Compound; Symmetry; Theory; Remark; Formation energy per atom [eV atom⁻¹]
BaSi4O9; P-6c2; DFT (LDA); doubtful: it includes the strain energy of another functional's geometry; -3.16
MnFe3Ni6; P2_1/m; hybrid DFT (HSE06); doubtful: it includes the strain energy of another functional's geometry; -0.20